DFT results

Calculations on orthorhombic FeCo3Ni4 in Immm with OFR2 yield a theoretical E_gap of 0.00 eV.

Calculations on monoclinic ordered Ag2Si0.5Ge0.5S3 in Cm (pressure: 6 GPa) with HSE06 hybrid DFT yield a theoretical E_gap of 2.08 eV.

Calculations on cubic CO2 in Pa-3 (pressure: 1.5 GPa) with evGW0@PBEsol yield a theoretical E_gap of 11.07 eV.

With DFT-LDA, we obtain for trigonal ScInPo2 in P-3m1 a theoretical E_gap of 0.00 eV.

With DD-r2SCANH, we obtain for C12H14Cl2N2O8 in P-1 a theoretical E_gap of 6.82 eV.

With SCAN, we obtain for rhombohedral Al4B3P3As4 in R3m ([0001] axis strained uniaxially by +1.5%) a theoretical E_gap of 0.68 eV.

With M08-SO, we obtain for trigonal Hg3Zn3Se4Te2 in P3m1 a theoretical E_gap of 1.43 eV.

Calculations on monoclinic PS2 in C2/m with rev-vdW-DF2 yield a theoretical E_gap of 0.63 eV.

Calculations on tetragonal Ca2FePbO6 in I4/m (lattice fixed to that of Sr2FePbO6) with vdW-DF-cx yield a theoretical E_gap of 0.00 eV.

With r2SCAN meta-GGA, we obtain for trigonal B2Al2NP3 in P3m1 ([11-20] axis strained uniaxially by +1%) a theoretical E_gap of 0.00 eV.

With HSE06 hybrid DFT, we obtain for tetragonal LiFe2B2 in I4/mmm a theoretical E_gap of 0.00 eV.

With r2SCAN+rVV10, we obtain for orthorhombic Ru4Co2PtNi in Amm2 a theoretical E_gap of 0.00 eV.

With r2SCAN+rVV10, we obtain for trigonal GeC in P3m1 (under biaxial strain of -3% in the (0001) plane) a theoretical E_gap of 0.00 eV.

With HSE06 hybrid DFT, we obtain for cubic perovskite TlNiF3 in Pm-3m (under biaxial strain of +2% in the (110) plane, other dimensions fixed) a theoretical E_gap of 4.41 eV.

Calculations on trigonal ZrMo2O8 in P-3m1 (pressure: 3 GPa) with HSE06 hybrid DFT yield a theoretical E_gap of 4.45 eV.

Calculations on orthorhombic Al3PAs2 in Immm with r2SCAN meta-GGA yield a theoretical E_gap of 0.00 eV.